DFT results

LAK predicts that Ti3Nb2N5 (R-3m) has a density of states within about 0.2 eV of the Fermi energy of 0.420 states/eV per atom.
GGA-PBEsol predicts that β-tin Si (I41/amd) has a density of states within about 0.2 eV of the Fermi energy of 0.352 states/eV per atom and an average vF of 12.63 10⁵ m/s.